Calculated properties

formula & symmetry & case & theory & remark & isotropic ²⁹Si hyperfine coupling a [MHz] & axial ²⁹Si hyperfine coupling b (A∥ = a + 2b) [MHz] \\
\hline
4H-SiC & P63mc & Pd on Si's site, 4H polytype, charge +1, spin 1/2, on the hexagonal site of Si, about C3v symmetry, nucleus: Si with 4 C at 1.86 to 1.88 Å, 1.86 Å from the atom with the most spin, mean of 3 alike & DD-PBE0 on HSE06 geometries & the isotropic part lacks core polarization & 16.1 & -0.18 \\
hafnon (hafnium silicate) & - & complex of a Hf vacancy defect and a Si-on-Hf antisite, charge 0, spin 1, about C1 symmetry, nucleus: Si with 4 O at 1.61 to 1.70 Å, 1.7 Å from the atom with the most spin & hybrid DFT (HSE06) & the isotropic part lacks core polarization & 16.3 & -0.55 \\
diamond cubic silicon & - & complex of interstitial Cu and a substitutional Sn impurity, charge 0, spin 1/2, about C2v symmetry, nucleus: Si with 4 Si at 2.36 to 2.38 Å and 1 Cu at 2.77 Å, 2.77 Å from the atom with the most spin & hybrid DFT (HSE06) & probably depends on the cell's size; the isotropic part lacks core polarization & -28.1 & -0.36 \\
β-silicon nitride & P63/m, no. 176 & Si-site Pb, charge -1, spin 1/2, about Cs symmetry, nucleus: Si with 4 N at 1.66 to 1.76 Å, 3.22 Å from the atom with the most spin, mean of 2 alike & PBEsol on HSE06 geometries & this charge is never the stable one; the isotropic part lacks core polarization & 3.19 & -1.26 \\
zinc-blende SiGe & F-43m & Sn on Ge's site next to a vacancy of Si, an ordered alloy, charge -1, spin 1/2, about Cs symmetry, nucleus: Si with 4 Ge at 2.39 to 2.41 Å, 2.41 Å from the atom with the most spin, mean of 2 alike & r²SCAN on HSE06 geometries & sensitive to the k-mesh; the isotropic part lacks core polarization & -9.90 & -4.21 \\